Simulation summary

layered hexagonal AlN
functional: PBE
relative energy vs. the wurtzite polymorph: 115.4 meV/atom

GaN (#194)
functional: PBE
relative energy vs. the wurtzite polymorph: 608.0 meV/atom

ZnO (#194)
functional: rigid-ion Morse (force field)
remark: doubtful: it includes the strain energy of another functional's geometry
relative energy vs. the wurtzite polymorph: 338.6 meV/atom

NiAs-type AlAs
functional: PET-OMAD-S (machine-learned potential)
relative energy vs. the wurtzite polymorph: 166.6 meV/atom

CdS (#187)
functional: r²SCAN+D3(BJ)
relative energy vs. the wurtzite polymorph: 274.1 meV/atom

GaP (R-3m)
functional: PBEsol
relative energy vs. the wurtzite polymorph: 119.8 meV/atom

NaCl-type MgTe
functional: PBEsol
relative energy vs. the wurtzite polymorph: -1.05 meV/atom

BN (#225)
functional: AM05
relative energy vs. the wurtzite polymorph: 1652 meV/atom

BeO (P42/mnm)
functional: LDA
remark: doubtful: it includes the strain energy of another functional's geometry
relative energy vs. the wurtzite polymorph: 23.03 meV/atom

zinc-blende CuCl (F-43m), started as R3m
functional: PBE+D3(BJ)+U
relative energy vs. the wurtzite polymorph: -1.22 meV/atom

rock salt InN (#225)
functional: rSCAN
relative energy vs. the wurtzite polymorph: 178.7 meV/atom

zinc blende AlP
functional: PBE
relative energy vs. the wurtzite polymorph: -4.14 meV/atom

delta-NbN
functional: TPSS
remark: doubtful: it includes the strain energy of another functional's geometry
relative energy vs. the wurtzite polymorph: -280.7 meV/atom

WN (#216)
functional: WC
remark: doubtful: it includes the strain energy of another functional's geometry
relative energy vs. the wurtzite polymorph: 290.2 meV/atom

zinc blende ZnS (#216)
functional: PET-OMat-S+D3(BJ) (machine-learned potential)
relative energy vs. the wurtzite polymorph: -3.15 meV/atom

rock salt InAs (#225)
functional: GFN1-xTB (tight binding)
relative energy vs. the wurtzite polymorph: -369.4 meV/atom

ZnTe
functional: LDA
remark: doubtful: it includes the strain energy of another functional's geometry
relative energy vs. the wurtzite polymorph: -7.27 meV/atom

AlSb (#205)
functional: rSCAN
remark: doubtful: it includes the strain energy of another functional's geometry
relative energy vs. the wurtzite polymorph: 133.1 meV/atom

BP (Fm-3m)
functional: SevenNet-l3i5 (machine-learned potential)
relative energy vs. the wurtzite polymorph: 1188 meV/atom

BeTe (Fm-3m)
functional: WC
remark: doubtful: it includes the strain energy of another functional's geometry
relative energy vs. the wurtzite polymorph: 448.9 meV/atom